DFT results

When Ag4SO (space group P-43m) is calculated with TPSS (remark: doubtful: it includes the strain energy of another functional's geometry), the energy of mixing from Ag2O and Ag2S in the Pn-3m structure is -7.863 meV/atom.

We ran DFT (LDA) on Ag8 O1 S3 (space group F-43m) (remark: doubtful: the cell and its end members may not have kept one structure) and found that its energy of mixing from Ag2O and Ag2S in the Pn-3m structure is 36.48 meV/atom.

We ran SevenNet-l3i5 (machine-learned potential) on Ag8 O3 S1 (space group F-43m) (remark: doubtful: the cell and its end members may not have kept one structure) and found that its energy of mixing from Ag2O and Ag2S in the Pn-3m structure is 54.88 meV/atom.